According to r2SCAN, cadmium(II) telluride in F-43m (under [100] uniaxial compressive stress) has a separation of the cadmium–tellurium neighbours most extended by the load at 22% applied compressive strain of 2.841 angstrom, a separation of the cadmium–tellurium neighbours most extended by the load at 24% applied compressive strain of 2.844 angstrom, a separation of the cadmium–tellurium neighbours most extended by the load at 26% applied compressive strain of 2.847 angstrom and a separation of the cadmium–tellurium neighbours most extended by the load at 28% applied compressive strain of 2.851 angstrom.